Computed values

Calculations on the cleavage of the Ge–Ge bond in Ge(OH)$_{2}$F-GeH$_{3}$ (Ge cluster model) by HF in aqueous solution (3 additional explicit water molecules, 1 M etchant, associative mechanism) with r2SCAN-D4/SMD//B3LYP-D4 (remark: this method missed its lab check; in ωB97M-V/SMD it lies below a neighboring minimum, so is no barrier from that side) yield a free energy of the third transition state (2 hydrogen transfers) relative to the isolated reactants at 25 °C of 145.7 kJ mol⁻¹.

With HSE06 on r2SCAN geometries, we obtain for an O atom (bonded to 1 In and 2 Ga; 2.91 Å from the defect) at an O vacancy holding one H (charge +1; as H on metal; the missing O was bonded to 1 In, 1 Ga and 1 Zn; nearest metals Ga at 1.9 Å, Zn at 1.9 Å, In at 2.2 Å, Ga at 3.5 Å and Ga at 3.5 Å) in amorphous InGaZnO$_{4}$ quenched at 3 K/ps (remark: such values missed their lab check; a learned potential made the glass) a C_Q(¹⁷O) of 5.67 MHz.

Calculations on ZnO (wurtzite), Na content 25% and In content 25% of cation sites (fully relaxed, single Zn$_{24}$Na$_{12}$In$_{12}$O$_{48}$ SQS, single domain) with r²SCAN (remark: the same calculation in r2SCAN+rVV10 missed its lab check; uncertain, as one strain is very soft) yield a piezoelectric strain constant d$_{31}$ of -60.4 pm/V and a piezoelectric strain constant d$_{15}$ of -27.8 pm/V.

With harmonic transition-state theory on r2SCAN+rVV10//rev-vdW-DF2, we obtain for the reaction Sc(MeCp)3* → Sc(MeCp)2* + (MeCp)* on Al/Sc-terminated Al3Sc(111) precovered with 6.9 CH3 per nm² (supercell area of 2.03 nm²) (remark: the same calculation in rev-vdW-DF2 missed its lab check on clean surfaces' barriers; only an estimate, as no saddle converged; may be too fast, as any rise to the separated fragments isn't counted) a 200 °C forward rate constant, log10(k/s⁻¹) of -8.5, a 300 °C forward rate constant, log10(k/s⁻¹) of -4.8, a 400 °C forward rate constant, log10(k/s⁻¹) of -2.2 and a base-10 logarithm of the reaction probability per incident gas molecule at 300 °C, if not blocked by the layer of -18.6.